Q: What does DFT-r2SCAN give for the (0 0 1) facet of Cs$_{3}$Na$_{2}$TlV$_{2}$O$_{8}$ (Pm)?
A: The E$_{surf}$ is 0.34 J/m².

Q: What does DFT-r2SCAN give for the (2 0 -1) facet of Cr$_{3}$Al$_{2}$Ge$_{4}$ (C2)?
A: The E$_{surf}$ is 1.14 J/m².

Task: estimate the DFT-r2SCAN result for the (001) surface of Ta2Mo2C3 (C2/m).
Answer: E$_{surf}$ 2.35 J/m²

Task: estimate the r²SCAN+rVV10 result for the (1 0 0) facet of Sc$_{2}$TcCo (Fm-3m).
Answer: E$_{surf}$ 1.82 J/m²

Task: estimate the DFT-r2SCAN result for the (1 1 1) facet of Fe$_{4}$RuSi$_{5}$ (P4/mmm) (non-spin-polarized).
Answer: E$_{surf}$ 1.93 J/m²

Q: What does DFT-r2SCAN give for the (001) surface of Y2Si2O7 (P41212)?
A: The E$_{surf}$ is 1.17 J/m².

Task: estimate the r²SCAN+rVV10 result for the (10-11) surface of YBiZrO5 (R3m) (remark: may be polar).
Answer: E$_{surf}$ 1.04 J/m²

Task: estimate the DFT-r2SCAN result for the (210) surface of Co2MnGe (Fm-3m).
Answer: E$_{surf}$ 2.22 J/m²